Calculated properties

[r²SCAN+rVV10] bare W(110) slab, dicarbonyl(methylcyclopentadienyl)(nitrosyl)molybdenum adsorbed on a full inhibitor layer of aniline (bound by aniline → C6H6N* + ½ H2; 2.7 per nm²), less one molecule per cell,, 1.48 nm² periodic slab model: d_min(N_molecule–H_inhibitor) = 1.87 Å, shortest O–W distance between the molecule and the surface (O in the molecule, W in the surface) = 1.95 Å, Mo height of the precursor above the pristine layer's top heavy atom = 1.7 Å, Bader charge of the adsorbate = -1.27 e
[r²SCAN+rVV10] bare Cu(111) slab, tris(dimethylamino)silane adsorbed on a full inhibitor layer of aniline (bound by aniline → C6H6N* + ½ H2; 5.4 per nm²), less one molecule per cell,, 1.48 nm² periodic slab model: d_min(N_molecule–H_inhibitor) = 2.46 Å, Si height of the precursor above the pristine layer's top heavy atom = 2.5 Å, Bader charge of the adsorbate = 0.00 e